Simulation summary

We ran DFT-PBEsol on ordered Sn0.625Si0.375 [P-43m, No. 215] and found that its computed band-gap energy is 0.00 eV.
When Cd2ZnTe3 [I-4m2, No. 119] (-3% biaxial strain parallel to (001), zero out-of-plane strain) is calculated with DFT-PBE, the average in-plane stress (tensile positive) is -2.863 GPa.
We ran DFT-PBE on In2GaAlSe6 [P-6m2, No. 187] and found that its cell volume per atom is 25.4 Å3/atom.
We ran HSE06@PBE on W2MoO9 [P-3m1, No. 164] (+3.6% (0001) biaxial strain) and found that its computed band-gap energy is 1.82 eV.
We ran DFT-PBEsol on ordered Sc0.5In0.5N [P4/mmm, No. 123] and found that its electron effective mass m* is 0.11 m₀.
We ran DFT-PBE on cubic perovskite SrTiO3 (under uniaxial strain of +2% in the [001] direction) and found that its frequency of the lowest Γ-point optical mode (negative values denote imaginary frequencies) is -210.3 cm^-1.
We ran MACE-MPA-0 (machine-learned potential) on AgMgHBr2 [P2/m, No. 10] (remark: without LO-TO splitting) and found that its highest optical phonon frequency at Γ is 1403 cm^-1.
When LiGaO2 [P4_12_12, No. 92] is calculated with HSE06@PBE, the computed band-gap energy is 5.05 eV. When LiGaO2 (Pna21) is measured, the band gap is 5.2 eV.
When La2WS6 [R-3, No. 148] is calculated with optB88-vdW, the cell volume per atom is 22.3 Å3/atom.
We ran DFT-HSE06 on Sn2SrCaTi4O12 [I4/mmm, No. 139] and found that its computed band-gap energy is 2.39 eV.
When cubic K2SnBr6 [Fm-3m, No. 225] (+1.6% biaxial strain parallel to (001), zero out-of-plane strain) is calculated with DFT-r2SCAN, the electron effective mass m* is 0.37 m₀.
We ran DFT-PBEsol on Zn2SSe [P3m1] (P3m1 order with 25% unlike pairs) and found that its cell volume per atom is 20.8 Å3/atom.